DFT results

| formula | space group | system | method | remark | specific surface energy [J/m²] |
|---|---|---|---|---|---|
| Co2PdNi | Pmmm | (110) surface, 6.2 Å film | GGA-PBE | doubtful: it includes the strain energy of another functional's geometry | 1.88 |